Ca5Si3F in I4/mcm by r2SCAN -> net spin moment 0.11 μ_B/atom
Cu2NiTeO6 in I212121, No. 24 by r2SCAN+U -> net spin moment 0.10 μ_B/atom
Co21Ge2B6 in Fm-3m, No. 225 by r2SCAN -> net spin moment 0.86 μ_B/atom [measured: saturation moment per atom 0.406 μB (Cr23C6 type)]
Al5C3N in P63mc, No. 186 by r2SCAN -> net spin moment 0.00 μ_B/atom
AlSiP3 in Pnma, No. 62 by r2SCAN -> net spin moment 0.00 μ_B/atom
V4AlSn in P4/mmm, No. 123 by r2SCAN -> net spin moment 0.00 μ_B/atom
defect chalcopyrite HgGa2Se4 in I-4 by r2SCAN+rVV10 -> net spin moment 0.00 μ_B/atom
α-Sn2P2O7 in P21/c, No. 14 by r2SCANh -> net spin moment 0.00 μ_B/atom